According to HSE06, Cs2Li3At5 [#12] (ε_biax = +1.2% in the (100) plane) has a calculated electronic band gap of 3.73 eV.

At the r²SCAN level, SrNi2Sb2 [P-3m1] shows a calculated electronic band gap of 0.00 eV.

At the HSE06 level, YPt2Al intermetallic [#194] shows a calculated electronic band gap of 0.00 eV.

At the HSE06 level, Ca3PbTe2Br4 [Pm] shows a calculated electronic band gap of 3.31 eV.

At the DD-RSH-CAM+SOC level, baddeleyite-type lutetium oxyfluoride shows a calculated electronic band gap of 8.53 eV.

At the DD-r²SCANH level, zinc-blende AlAs [F-43m] (+1% biaxial strain in the (111) plane) shows a calculated electronic band gap of 2.23 eV. In experiments on unstrained AlAs (F-43m), the band gap is 2.16 eV (approximate).

According to HSEsol+SOC, ScAuGaAl4 intermetallic [#123] has a calculated electronic band gap of 0.00 eV.

According to r²SCAN, Ti2P [P-62m] has a calculated electronic band gap of 0.00 eV.

According to SCAN, Sc2GaAlN4 [I-4] (+2.4% biaxial strain in the (001) plane) has a calculated electronic band gap of 3.19 eV.

According to PBEsol+DMFT, Pt4Ni6LiAu [I4/mmm] (on the lattice of Pt4Pd6LiAu) has a calculated electronic band gap of 0.00 eV.

At the HSE06 level, kesterite Ag2ZnSiSe4 shows a calculated electronic band gap of 1.97 eV.

According to HSE06, scheelite lutetium orthovanadate has a calculated electronic band gap of 4.33 eV. In experiments on LuVO4 (I41/amd), the band gap is 3.8 eV (single crystal).

At the r²SCAN level, Sn5S2SeTe2 [#12] (lattice fixed to that of Pb5S2SeTe2) shows a calculated electronic band gap of 0.15 eV.

According to HSE06, zirconium gallium nitride (Zr2GaN) [#12] has a calculated electronic band gap of 0.00 eV.

At the LDA level, Sc2RhNi intermetallic [#123] shows a calculated electronic band gap of 0.00 eV.

According to HSE06, Ca3Mg2Al intermetallic [#123] has a calculated electronic band gap of 0.00 eV.

According to HSE06, In4Ga3P3As4 [R3m] has a calculated electronic band gap of 0.69 eV.

At the HSE06 level, In4AlPSb4 [#160] (lattice fixed to that of Ga4AlPSb4) (remark: doubtful) shows a calculated electronic band gap of 0.29 eV.

According to PBEsol, zinc cadmium oxide (ZnCdO2) [#115] has a calculated electronic band gap of 0.00 eV.

According to HSE06, Cs2Ac2SeS3 [#6] has a calculated electronic band gap of 3.40 eV.

According to r²SCAN+SOC, Sr2AsCl [R-3m] has a calculated electronic band gap of 1.62 eV.

According to GAM, Ca4N2ClI [R-3m] has a calculated electronic band gap of 2.32 eV.

According to r²SCAN50, Ag2CdSnSSe3 [#8] has a calculated electronic band gap of 3.39 eV.

According to r²SCAN, MgAgSe2O6 [#12] has a calculated electronic band gap of 0.00 eV.

At the MGGAC level, CaClI [#12] shows a calculated electronic band gap of 5.23 eV.

According to SCAN+rVV10, Au2SnGeTe4 [#42] has a calculated electronic band gap of 0.00 eV.

According to SCAN0, mercury thallium lead bromide (HgTl2PbBr4) [#12] (ε_biax = -2.25% in the (010) plane) has a calculated electronic band gap of 3.37 eV.

At the OFR2 level, Au2Al2Se3Te [#5] shows a calculated electronic band gap of 1.23 eV.

At the LDA level, sodium silver lithium antimonide (NaAgLiSb) [#186] shows a calculated electronic band gap of 0.00 eV.

According to HSE06+D3(BJ), In3GaSe3S [R3m] has a calculated electronic band gap of 1.25 eV.

According to RS-DDH, rhombohedral perovskite potassium niobium oxide (ε_biax = +0.5% in the (10-10) plane) has a calculated electronic band gap of 3.84 eV.

At the OFR2 level, Ta2HfSi2C5 [#156] shows a calculated electronic band gap of 0.00 eV.